Si dangling bond with threefold C back-bonding near the nitrided SiO$_2$/4H-SiC interfaces on the polar c-plane faces, 0.7 Å into the 4H-SiC from interface 1, the Si face, (0001), of 4H-SiC against nitrided SiO2, total charge 0, reaction: Si• + NH3 → Si-NH2 + H; DFT-HSE06 (remark: one path at one site in one model; the bonds that change differ from those named; not checked against measurements); energy of the transition state with respect to the neutral dangling bond plus free NH$_3$ 1.04 eV; final-state energy on the reaction path, measured from the unreacted neutral dangling bond and isolated NH$_3$ 0.74 eV
F-terminated Si(100)-(2×1), one F per dimer atom, etch step Br(g) → Br (on its neighbour Si), with the surface's Si-Si parted (the first reaction of Br• near the Si-Si dimer bond of (*Si)2(*SiF)SiF), surface unit cell of 1.18 nm²; HSE06-D3(BJ)//r2SCAN+rVV10 (remark: this method missed its lab check on barriers; a barrierless path may exist; a lower path may exist; another bond may react more easily; its electronic state is in doubt; other bonds change too; semilocal DFT tends to lower or remove radicals' barriers; the etchant has already bound at the start; the path was followed in a higher electronic state; the saddle may be that of another motion); E$_a$ from the initial state of the path 0.54 eV
reaction Zr(CH3)* + H* → Zr* + CH4* on Al-terminated D023-ZrAl3(110); optB88-vdW//rev-vdW-DF2 (remark: this method puts whole depositions too far uphill); reaction energy with each species adsorbed separately 0.24 eV
reaction AlCpCl2* → AlCpCl* + Cl* on Al-terminated NiAl(100); harmonic transition-state theory on rev-vdW-DF2 (remark: this method missed its lab check on barriers; an adsorbate's ring lies on the surface, and has nearly left its metal); log10 of the forward rate coefficient in s⁻¹ at 200 °C 9.4; log10 of the forward rate coefficient in s⁻¹ at 300 °C 10.0; log10 of the forward rate coefficient in s⁻¹ at 400 °C 10.4; 300 °C reverse rate constant per site at unit coverages, log10(k/s⁻¹) 8.2